DFT results

According to r2SCAN + T-matrix and Boltzmann transport, a Mg atom occupying a Ga lattice site in α-Ga2O3 (R-3c) (charge +1, no free-carrier scattering, 1e20 defects/cm³) (remark: this method missed its lab check on dopants that give free carriers) has a mean phonon-defect scattering rate from the mass change alone (1.5 THz) of 0.096 ns⁻¹, a mean phonon-defect scattering rate from the mass change alone (2 THz) of 0.31 ns⁻¹, a mean phonon-defect scattering rate from the mass change alone (3 THz) of 1.7 ns⁻¹, a mean phonon-defect scattering rate from the mass change alone (4 THz) of 8.4 ns⁻¹, a mean phonon-defect scattering rate from the mass change alone (6 THz) of 37 ns⁻¹ and a mean phonon-defect scattering rate from the mass change alone (8 THz) of 48 ns⁻¹.